At the PBE level, zirconium monosulfide (ZrS) [Pmmn, orthorhombic] (biaxially strained by +1% in the (100) plane) shows an electronic density of states near the Fermi level (within about 0.4 eV) of 0.611 states/eV per atom.
At the PBE level, substitutional Se on the P site in CuSrP [P63/mmc, hexagonal] (1 out of 8) (remark: doubtful) shows an electronic density of states near the Fermi level (within about 0.4 eV) of 0.221 states/eV per atom.
According to PBEsol, HgLi [R-3m, rhombohedral] has an electronic density of states near the Fermi level (within about 0.4 eV) of 0.331 states/eV per atom.
At the r2SCAN level, neutral H in an interstitial position in PtCoSi2 [Pmn21, orthorhombic] (periodic cell with 32 atoms) shows an electronic density of states near the Fermi level (within about 0.4 eV) of 0.203 states/eV per atom.
According to LDA, a neutral Al vacancy in Ru3Al [Fm-3m] (32-atom cell) has an electronic density of states near the Fermi level (within about 0.4 eV) of 1.179 states/eV per atom.
According to PBE, substitutional As on the Ge site in GeSi4C [P3m1, trigonal] (at a (0001) biaxial strain of -2% (ordered structure's axes), site fraction 1/4) has an electronic density of states near the Fermi level (within about 0.4 eV) of 0.175 states/eV per atom.
At the PBEsol+D3(BJ) level, substitutional Al on the Cu site (site 1 of 5) in Cu5MgS6 [Cm, monoclinic] (x_Al = 20%) shows an electronic density of states near the Fermi level (within about 0.4 eV) of 0.612 states/eV per atom.
According to PBEsol, MoWN [I41md, tetragonal] has an electronic density of states near the Fermi level (within about 0.4 eV) of 0.598 states/eV per atom.
According to rev-vdW-DF2, substitutional Br on the Te site (next to 3 Mo) in MoZrTe4 [P-6m2, hexagonal] (x_Br = 6.25%) has an electronic density of states near the Fermi level (within about 0.4 eV) of 0.531 states/eV per atom.
At the PBE level, substitutional As on the P site (8-fold site) in Sc3P2 [P4/m, tetragonal] (x_As = 6.25%) shows an electronic density of states near the Fermi level (within about 0.4 eV) of 0.844 states/eV per atom.
According to AM05, Pd [Fm-3m] (remark: doubtful: the average over energy may be far from the value at the Fermi level itself, and can even change the other way) has an electronic density of states near the Fermi level (within about 0.4 eV) of 1.616 states/eV per atom.
According to LDA, Nb2CaSrO6 [P4mm, tetragonal] has an electronic density of states near the Fermi level (within about 0.4 eV) of 0.250 states/eV per atom.
At the PBE level, substitutional Sb on the Ir site in iridium disulfide (IrS2) [Pa-3, cubic] (x_Sb = 25%) shows an electronic density of states near the Fermi level (within about 0.4 eV) of 0.521 states/eV per atom.
According to r²SCAN+rVV10, Hf2CSn MAX phase [P63/mmc, hexagonal] has an electronic density of states near the Fermi level (within about 0.4 eV) of 0.328 states/eV per atom.
At the rSCAN level, the neutral Si vacancy (next to 2 Mo, 5 Si and 3 W) in ordered W0.5Mo0.5Si2 [Cmmm, orthorhombic] (periodic cell with 36 atoms) shows an electronic density of states near the Fermi level (within about 0.4 eV) of 0.320 states/eV per atom.
According to PBEsol, substitutional La on the Ce site in Mo2CeCSi2 [Cmmm, orthorhombic] (at a (110) biaxial strain of +1% (ordered structure's axes), site fraction 1/4) has an electronic density of states near the Fermi level (within about 0.4 eV) of 0.864 states/eV per atom.
According to optB86b-vdW, NbTaO3Se [P31m, trigonal] has an electronic density of states near the Fermi level (within about 0.4 eV) of 0.666 states/eV per atom.
According to PBEsol, substitutional Ga on the Al site (site 2 of 2) in Al2In4N5P [Cm, monoclinic] (1 out of 4) has an electronic density of states near the Fermi level (within about 0.4 eV) of 0.062 states/eV per atom.
According to r2SCAN, A15 PbNb3 [Pm-3n, cubic] (remark: doubtful) has an electronic density of states near the Fermi level (within about 0.4 eV) of 0.960 states/eV per atom.
At the r²SCAN+SOC level, substitutional Hf on the Nb site (site 1 of 2) in Nb2TiN3 [Cmcm, orthorhombic] (x_Hf = 12.5%) shows an electronic density of states near the Fermi level (within about 0.4 eV) of 0.380 states/eV per atom.
At the LAK level, substitutional B on the C site in Ti3C2Ge MAX phase (x_B = 25%) (remark: doubtful: the average over energy may be far from the value at the Fermi level itself, and can even change the other way) shows an electronic density of states near the Fermi level (within about 0.4 eV) of 0.335 states/eV per atom.
According to PBE, the neutral Rh vacancy in C15 Rh2Y (periodic cell with 24 atoms) has an electronic density of states near the Fermi level (within about 0.4 eV) of 0.731 states/eV per atom.
At the GFN1-xTB (tight binding) level, Ge [I41/amd] (under +1% of biaxial strain in the (001) plane) shows an electronic density of states near the Fermi level (within about 0.4 eV) of 0.059 states/eV per atom.
At the PBE level, the neutral Sb vacancy (next to 4 In) in In4BAs2Sb3 [Cm, monoclinic] (periodic cell with 30 atoms) shows an electronic density of states near the Fermi level (within about 0.4 eV) of 0.210 states/eV per atom.